Computed values

compound & space group & case & method & lattice constant a [Å] & mean distance from the doped site to its 16 nearest neighbours [Å] & change in volume per atom [%] \\
\hline
BaHfAl4 & F-43m & Ti substituting for Hf, 1 in 4 & DFT-PBE & 7.988 & 3.358 & 0.087 \\